Calculations on Zr_Al in D03 Cu3Al (1/8 substitution) with DFT-PBEsol yield a density of states within about 0.4 eV of the Fermi energy of 0.345 states/eV per atom.
Calculations on neutral Sb_Sc in SrScSb (I4/mmm) (30-atom supercell) with DFT-PBEsol yield a density of states within about 0.4 eV of the Fermi energy of 0.909 states/eV per atom.
With BEEF-vdW, we obtain for a neutral Sn-on-Pd antisite (12-fold site) in Pd5SnGe (P4/mmm) (28-atom cell) a density of states within about 0.4 eV of the Fermi energy of 0.332 states/eV per atom.
With r²SCAN+SOC, we obtain for SrAg2Al5 (Immm) a density of states within about 0.4 eV of the Fermi energy of 0.275 states/eV per atom.
With BEEF-vdW, we obtain for MoRh2Co (I4/mmm) a density of states within about 0.4 eV of the Fermi energy of 0.957 states/eV per atom, a spin polarisation in the vicinity of the Fermi level of -21.72 % and a largest atomic spin magnetic moment of 1.465 μ_B.
Calculations on neutral V_Hf in Hf2GaN (P6_3/mmc) (32-atom supercell) with DFT-r2SCAN yield a density of states within about 0.4 eV of the Fermi energy of 0.290 states/eV per atom.
Calculations on Hf6ZrN7 (C2/m) with DFT-r2SCAN yield a density of states within about 0.4 eV of the Fermi energy of 0.302 states/eV per atom.
With DFT-PBEsol, we obtain for Ge_In (site 2 of 3) in CoIn6 (P4/mmm) (1/24 substitution) a density of states within about 0.4 eV of the Fermi energy of 0.611 states/eV per atom.
Calculations on Al_Zn (next to 4 Pt and 4 Zn) in ZrPtZn2 (F-43m) (1/16 substitution) with DFT-r2SCAN yield a density of states within about 0.4 eV of the Fermi energy of 0.296 states/eV per atom.
Calculations on neutral V_Si (site 7 of 8) in HfTiNi2Si8 (P1) (36-atom supercell) with DFT-HSE06 yield a density of states within about 0.4 eV of the Fermi energy of 0.311 states/eV per atom.
With r²SCAN+SOC, we obtain for CoAu2Cu3Sn6 (P3m1) a density of states within about 0.4 eV of the Fermi energy of 0.415 states/eV per atom.
Calculations on As_Si in Mg3Si2 (P4/mbm) (1/16 substitution) with WC yield a density of states within about 0.4 eV of the Fermi energy of 0.307 states/eV per atom.
Calculations on neutral V_Zr in ZrMoO4 (Cmmm) (24-atom supercell) with DFT-r2SCAN yield a density of states within about 0.4 eV of the Fermi energy of 0.139 states/eV per atom, a spin polarisation in the vicinity of the Fermi level of 95.66 %, a total magnetization of the cell of 4 μ_B and a largest atomic spin magnetic moment of 0.695 μ_B.
With DFT (LDA), we obtain for Mg_Hf (13-fold site) in Hf3Te2 (I4/mmm) (1/15 substitution) a density of states within about 0.4 eV of the Fermi energy of 0.578 states/eV per atom.
Calculations on Fe2Co3Pt4 (C2/m) with HISS yield a density of states within about 0.4 eV of the Fermi energy of 0.277 states/eV per atom, a spin polarisation in the vicinity of the Fermi level of -31.28 % and a largest atomic spin magnetic moment of 3.599 μ_B.
Calculations on Nb2W2S5Se3 (Pm) with HSE06+D3(BJ) yield a density of states within about 0.4 eV of the Fermi energy of 0.351 states/eV per atom.